Crystal & System & Theory & Shortest bond length from Mo to the ligand's O [Å] & Longest bond length from Mo to the ligand's O [Å] & Shortest bond length from Mo to oxo [Å] & Longest bond length from Mo to oxo [Å] \\
\hline
[MoO$_{3}$(O$_{2}$)]²⁻(aq) & roughly trigonal bipyramidal, singlet, ligand bound by 2 O; ligand, in any protonation state: peroxide & B3LYP-D4/C-PCM with no outer waters & 1.979 & 2.038 & 1.753 & 1.771 \\